Simulation summary

PBEsol+D3 predicts that ordered Ba0.5Sr0.5TlI3 (R3, no. 146) (+4.5% uniaxial strain along [0001], other dimensions held) (remark: doubtful: it relaxed to a cell whose proportions differ from the given one's by over 8%) has a theoretical direct band gap of 3.529 eV.